Relaxed structures from a DFT study of the reaction O-SiCl3* + H2O → O-SiCl2(OH)* + HCl (co-reactant's ligand exchange; following O-H* + SiCl4 → O-SiCl3* + HCl; the grafted Si is bonded to one O of the surface) on amorphous InGaZnO4 with 6.9 OH per nm²

They can include metastable forms and reference structures, such as a clean host or a free molecule. Learned potentials proposed many of the starting structures, and made any amorphous part.

A slab (Cl2Ga12H14In12O56SiZn12), relaxed in r2SCAN+rVV10 with the first 49 atoms held:
109
Lattice="10.829 0 0 0.3179 10.7511 0 0 0 27.5" pbc="T T F"
H 6.159 1.301 6.038
H 9.985 6.903 6
O 6.706 1.677 6.732
H 1.832 8.44 6.737
O 10.09 6.826 6.95
O 8.868 9.608 7.05
H 6.772 5.285 7.134
O 2.513 8.651 7.381
H 3.297 10.146 7.561
Zn 3.717 7.121 7.902
Zn 6.086 3.032 8.03
O 6.423 4.947 7.963
O 2.601 5.678 8.016
In 7.698 0.346 8.124
Zn 0.766 6.134 8.088
Ga 9.493 8.29 8.071
O 3.888 10.652 8.162
O 5.386 7.717 8.442
O 4.489 2.702 9.114
O 0.259 7.92 9.051
O 1.716 3.176 9.243
Zn 1.709 9.127 9.236
Ga 4.83 9.322 9.173
O 7.258 2.042 9.269
In 2.622 1.39 9.402
H 9.552 5.044 9.396
O 10.501 5.272 9.447
O 8.415 7.617 9.45
O 6.345 10.305 9.376
In 3.377 4.463 9.578
In 6.727 6.307 9.645
O 9.246 10.39 9.787
O 0.994 0.127 9.881
O 3.435 8.628 10.243
In 5.629 1.426 10.6
O 8.09 4.944 10.619
O 4.987 5.459 10.582
Ga 10.218 0.599 10.681
O 9.913 2.411 10.734
Zn 8.079 2.971 10.749
In 10.23 7.105 10.838
In 7.68 9.351 10.783
In 0.573 3.853 10.89
O 3.678 0.929 11.12
O 2.184 5.177 11.183
Zn 4.381 7.154 11.381
O 6.286 7.765 11.385
O 6.467 2.804 11.964
Zn 2.419 8.978 11.968
O 0.559 8.51 11.884
O 6.564 0.063 11.975
O 1.548 2.371 12.115
O 10.395 5.539 12.211
Zn 5.651 4.553 12.293
Ga 8.678 4.969 12.435
O 9.958 0.34 12.521
O 8.757 8.309 12.471
Ga 2.91 1.205 12.876
O 3.304 7.315 12.904
Ga 7.105 7.519 13.058
Ga 10.274 9.337 13.094
O 8.916 3.302 13.211
O 7.182 5.697 13.223
In 2.312 5.416 13.28
O 3.088 10.106 13.313
In 10.757 2.176 13.433
In 6.527 1.271 13.593
O 4.266 4.613 13.676
O 4.46 1.713 13.861
Zn 4.108 8.624 14.15
O 6.004 8.318 14.27
O 1.61 1.301 14.433
O 0.963 4.051 14.527
Ga 4.753 3.281 14.842
O 1.354 6.574 14.839
O 10.803 9.593 14.839
O 6.631 2.9 15.033
Ga 8.42 3.358 15.018
O 7.793 10.733 14.963
Zn 1.904 10.27 15.192
H 1.887 7.261 15.297
O 9.757 2.11 15.451
H 5.256 5.927 15.519
O 9.121 4.951 15.579
Ga 6.959 9.221 15.592
Zn 9.229 0.302 15.707
O 2.92 8.666 15.733
Ga 0.247 5.342 15.761
O 8.312 7.99 15.785
In 1.454 2.511 16.092
O 5.322 5.235 16.192
O 3.57 2.967 16.26
Zn 10.292 8.457 16.321
H 3.45 8.798 16.532
Ga 8.571 6.382 16.614
O 5.69 9.506 16.849
O 1.39 0.626 17.004
O 10.377 6.682 16.978
H 3.812 3.425 17.073
H 5.652 10.424 17.133
O 0.949 4.24 17.184
O 10 10.112 17.376
H 0.6 0.363 17.501
Si 5.802 5.558 17.73
O 7.311 6.012 17.852
H 0.53 4.324 18.045
H 9.349 10.053 18.08
Cl 4.509 6.874 18.577
Cl 5.546 3.756 18.681

A slab (Cl2Ga12H14In12O56SiZn12), relaxed in r2SCAN+rVV10 with the first 49 atoms held:
109
Lattice="10.829 0 0 0.3179 10.7511 0 0 0 27.5" pbc="T T F"
H 6.159 1.301 6.038
H 9.985 6.903 6
O 6.706 1.677 6.732
H 1.832 8.44 6.737
O 10.09 6.826 6.95
O 8.868 9.608 7.05
H 6.772 5.285 7.134
O 2.513 8.651 7.381
H 3.297 10.146 7.561
Zn 3.717 7.121 7.902
Zn 6.086 3.032 8.03
O 6.423 4.947 7.963
O 2.601 5.678 8.016
In 7.698 0.346 8.124
Zn 0.766 6.134 8.088
Ga 9.493 8.29 8.071
O 3.888 10.652 8.162
O 5.386 7.717 8.442
O 4.489 2.702 9.114
O 0.259 7.92 9.051
O 1.716 3.176 9.243
Zn 1.709 9.127 9.236
Ga 4.83 9.322 9.173
O 7.258 2.042 9.269
In 2.622 1.39 9.402
H 9.552 5.044 9.396
O 10.501 5.272 9.447
O 8.415 7.617 9.45
O 6.345 10.305 9.376
In 3.377 4.463 9.578
In 6.727 6.307 9.645
O 9.246 10.39 9.787
O 0.994 0.127 9.881
O 3.435 8.628 10.243
In 5.629 1.426 10.6
O 8.09 4.944 10.619
O 4.987 5.459 10.582
Ga 10.218 0.599 10.681
O 9.913 2.411 10.734
Zn 8.079 2.971 10.749
In 10.23 7.105 10.838
In 7.68 9.351 10.783
In 0.573 3.853 10.89
O 3.678 0.929 11.12
O 2.184 5.177 11.183
Zn 4.381 7.154 11.381
O 6.286 7.765 11.385
O 6.467 2.804 11.964
Zn 2.419 8.978 11.968
O 0.558 8.509 11.886
O 6.597 0.082 11.967
O 1.541 2.358 12.116
O 10.395 5.54 12.209
Zn 5.664 4.564 12.285
Ga 8.674 4.983 12.436
O 9.968 0.345 12.526
O 8.755 8.317 12.481
Ga 2.901 1.189 12.871
O 3.318 7.314 12.913
Ga 7.089 7.541 13.066
Ga 10.276 9.342 13.095
O 8.909 3.312 13.206
O 7.175 5.718 13.214
In 2.308 5.422 13.275
O 3.055 10.101 13.325
In 10.758 2.187 13.45
In 6.552 1.269 13.595
O 4.227 4.535 13.606
O 4.463 1.635 13.886
O 6.027 8.501 14.192
Zn 4.102 8.609 14.173
O 1.628 1.329 14.451
O 0.973 4.056 14.529
Ga 4.733 3.234 14.776
O 1.311 6.596 14.794
O 10.772 9.601 14.852
O 7.458 0.031 15.042
O 6.61 2.944 15.018
Ga 8.408 3.381 15.013
H 1.844 7.286 15.249
Zn 1.875 10.292 15.189
O 9.739 2.13 15.446
O 9.122 4.975 15.551
Ga 6.969 9.237 15.599
Zn 9.238 0.327 15.745
Ga 0.237 5.358 15.743
O 2.867 8.675 15.717
O 8.264 7.976 15.881
In 1.52 2.551 16.1
Cl 5.033 6.039 16.166
O 3.64 3.075 16.287
Zn 10.26 8.459 16.338
H 3.317 8.728 16.567
Ga 8.565 6.344 16.668
O 1.423 0.664 17.007
H 3.798 3.75 16.961
O 10.378 6.682 16.979
O 5.761 9.483 16.96
O 0.979 4.276 17.169
H 5.636 10.408 17.192
O 10.02 10.119 17.395
H 0.649 0.417 17.534
O 7.406 5.806 17.939
H 0.598 4.375 18.046
Si 5.856 6.145 18.083
H 5.573 8.354 18.139
H 9.386 10.075 18.115
O 5.455 7.554 18.721
Cl 4.938 4.669 19.161

A slab (Cl2Ga12H14In12O56SiZn12), relaxed in r2SCAN+rVV10 with the first 49 atoms held:
109
Lattice="10.829 0 0 0.3179 10.7511 0 0 0 27.5" pbc="T T F"
H 6.159 1.301 6.038
H 9.985 6.903 6
O 6.706 1.677 6.732
H 1.832 8.44 6.737
O 10.09 6.826 6.95
O 8.868 9.608 7.05
H 6.772 5.285 7.134
O 2.513 8.651 7.381
H 3.297 10.146 7.561
Zn 3.717 7.121 7.902
Zn 6.086 3.032 8.03
O 6.423 4.947 7.963
O 2.601 5.678 8.016
In 7.698 0.346 8.124
Zn 0.766 6.134 8.088
Ga 9.493 8.29 8.071
O 3.888 10.652 8.162
O 5.386 7.717 8.442
O 4.489 2.702 9.114
O 0.259 7.92 9.051
O 1.716 3.176 9.243
Zn 1.709 9.127 9.236
Ga 4.83 9.322 9.173
O 7.258 2.042 9.269
In 2.622 1.39 9.402
H 9.552 5.044 9.396
O 10.501 5.272 9.447
O 8.415 7.617 9.45
O 6.345 10.305 9.376
In 3.377 4.463 9.578
In 6.727 6.307 9.645
O 9.246 10.39 9.787
O 0.994 0.127 9.881
O 3.435 8.628 10.243
In 5.629 1.426 10.6
O 8.09 4.944 10.619
O 4.987 5.459 10.582
Ga 10.218 0.599 10.681
O 9.913 2.411 10.734
Zn 8.079 2.971 10.749
In 10.23 7.105 10.838
In 7.68 9.351 10.783
In 0.573 3.853 10.89
O 3.678 0.929 11.12
O 2.184 5.177 11.183
Zn 4.381 7.154 11.381
O 6.286 7.765 11.385
O 6.467 2.804 11.964
Zn 2.419 8.978 11.968
O 0.558 8.503 11.891
O 6.594 0.08 11.966
O 1.537 2.351 12.11
O 10.401 5.542 12.211
Zn 5.68 4.576 12.275
Ga 8.679 4.991 12.435
O 9.97 0.339 12.525
O 8.756 8.318 12.48
Ga 2.89 1.183 12.861
O 3.304 7.322 12.903
Ga 7.09 7.55 13.072
Ga 10.281 9.337 13.104
O 8.903 3.303 13.177
O 7.181 5.723 13.215
In 2.302 5.441 13.277
O 3.045 10.108 13.319
In 10.765 2.172 13.45
In 6.545 1.246 13.605
O 4.26 4.609 13.625
O 4.468 1.653 13.843
O 6.009 8.474 14.202
Zn 4.09 8.615 14.165
O 1.644 1.341 14.46
O 0.986 4.068 14.518
Ga 4.7 3.245 14.725
O 1.344 6.599 14.839
O 10.776 9.603 14.86
Ga 8.428 3.375 14.978
O 7.409 0.006 15.057
O 6.601 2.951 15.08
Zn 1.881 10.301 15.215
H 1.873 7.276 15.309
O 9.722 2.103 15.408
O 9.125 4.984 15.482
Zn 9.193 0.312 15.748
Ga 0.238 5.354 15.749
Ga 6.908 9.211 15.651
O 2.929 8.719 15.751
O 8.261 7.982 15.854
In 1.53 2.568 16.111
O 3.609 3.204 16.228
Zn 10.249 8.461 16.345
H 3.49 8.893 16.521
Ga 8.54 6.344 16.603
H 6.296 3.075 16.816
O 1.407 0.682 17.012
O 10.346 6.675 16.966
O 5.668 9.413 16.955
H 4.099 3.28 17.062
O 0.888 4.242 17.192
O 10.004 10.124 17.394
H 0.628 0.445 17.537
O 5.97 3.404 17.687
H 5.851 8.856 17.717
O 7.29 5.775 17.772
H 0.296 4.212 17.952
H 9.379 10.104 18.123
Si 6.99 4.384 18.483
Cl 8.765 3.317 18.677
Cl 6.194 4.678 20.319
